{"formula": "A15 V3Co", "case": "r2SCAN structure", "xc": "LAK + Boltzmann transport with a constant mean free path", "remark": "not checked against measurements", "transverse orbital magnetoresistance Δρ/ρ (averaged over three axes, with field times mean free path at 100 T nm) [%]": 0.67, "transverse orbital magnetoresistance Δρ/ρ (averaged over three axes, with field times mean free path at 1000 T nm) [%]": 26, "longitudinal orbital magnetoresistance Δρ/ρ (averaged over three axes, with field times mean free path at 100 T nm) [%]": 0.20, "longitudinal orbital magnetoresistance Δρ/ρ (averaged over three axes, with field times mean free path at 1000 T nm) [%]": 3.3}
{"formula": "Li2CdPb", "sg": "F-43m", "case": "r2SCAN structure", "xc": "r²SCAN + Boltzmann transport with a constant mean free path", "remark": "not checked against measurements; the lattice has imaginary phonons at 295 K in one or more functionals", "transverse orbital magnetoresistance Δρ/ρ (averaged over three axes, with field times mean free path at 100 T nm) [%]": 4.3, "transverse orbital magnetoresistance Δρ/ρ (averaged over three axes, with field times mean free path at 1000 T nm) [%]": 160, "longitudinal orbital magnetoresistance Δρ/ρ (averaged over three axes, with field times mean free path at 100 T nm) [%]": 3.8, "longitudinal orbital magnetoresistance Δρ/ρ (averaged over three axes, with field times mean free path at 1000 T nm) [%]": 83}
{"formula": "tetragonal LaPd2Ga2", "sg": "P4/nmm", "case": "r2SCAN structure", "xc": "r²SCAN + Boltzmann transport with a constant mean free path", "remark": "not checked against measurements; a lower, magnetic state may exist", "transverse orbital magnetoresistance Δρ/ρ (averaged over three axes, with field times mean free path at 100 T nm) [%]": 3.3, "transverse orbital magnetoresistance Δρ/ρ (averaged over three axes, with field times mean free path at 1000 T nm) [%]": 77, "longitudinal orbital magnetoresistance Δρ/ρ (averaged over three axes, with field times mean free path at 100 T nm) [%]": 1.4, "longitudinal orbital magnetoresistance Δρ/ρ (averaged over three axes, with field times mean free path at 1000 T nm) [%]": 21}
{"formula": "tetragonal Ca5Ge3", "sg": "I4/mcm", "case": "r2SCAN structure", "xc": "HSE06 + Boltzmann transport with a constant mean free path", "remark": "not checked against measurements; the structure isn't fully relaxed; its Fermi surface is small, so slight doping could change this greatly", "transverse orbital magnetoresistance Δρ/ρ (averaged over three axes, with field times mean free path at 100 T nm) [%]": 2.6, "transverse orbital magnetoresistance Δρ/ρ (averaged over three axes, with field times mean free path at 1000 T nm) [%]": 150, "longitudinal orbital magnetoresistance Δρ/ρ (averaged over three axes, with field times mean free path at 100 T nm) [%]": 0.33, "longitudinal orbital magnetoresistance Δρ/ρ (averaged over three axes, with field times mean free path at 1000 T nm) [%]": 3.7}